Calculated properties

According to PBEsol, a substitutional P impurity at the N site (site 3 of 3) in scandium indium aluminum nitride Sc3In2AlN6 in P-3m1, no. 164 (substituted fraction x = 1/18) has a substitution energy E_sub of 2.49 eV.